* bare monoclinic ZrO2(-111), F atom (bonded to Zr of the surface) of the adsorbed product of the step WF5* → WF4* + F* (earlier: WF6 dissociates at its bond to F), coverage 0.75 per nm²: HSE06 ΔSCF on r2SCAN+rVV10 geometries (remark: its lab check passed, but had no case like this; the product may have lower forms) core-level F 1s binding energy (from the vacuum level of the adsorbate-free surface, calibrated to one measured line) 688.66 eV
* clean β-Ga₂O₃(010) surface, F atom (bonded to 2 Ga of the surface) of reacted MoF6 (split into F4Mo (on Ga and O) and 2 × F (on Ga)), coverage 0.73 × 10¹⁴ cm⁻²: HSE06 ΔSCF on r2SCAN+rVV10 geometries (remark: its lab check passed, but had no case like this; the surface is metastable, as it has a lower form; other products may be lower) core-level F 1s binding energy (from the vacuum level of the adsorbate-free surface, calibrated to one measured line) 691.19 eV